Computed values

* cubic AgInCr4Se8 (space group F-43m, No. 216): HSE06 computed lowest direct bandgap 0.79 eV
* rhombohedral Sc4Pd2ZnGa (space group R-3m, No. 166): r2SCAN (ρλ)_max (worst transport axis) 11.1 ×10⁻¹⁶ Ω m²
* orthorhombic LaNbN2 (space group Pnma, No. 62): r2SCAN absorptive part of the interband relative permittivity at 0.5 eV 65, absorptive part of the interband relative permittivity at 0.75 eV 28, absorptive part of the interband relative permittivity at 1 eV 22, absorptive part of the interband relative permittivity at 1.25 eV 18, absorptive part of the interband relative permittivity at 1.5 eV 16, absorptive part of the interband relative permittivity at 2 eV 9.3
* orthorhombic Sr5Ge2Te2 (space group Cmce, No. 64): r2SCAN+rVV10 Bader partial charge averaged over Sr sites 1.36 e, Bader partial charge averaged over Ge sites -1.88 e, Bader partial charge averaged over Te sites -1.53 e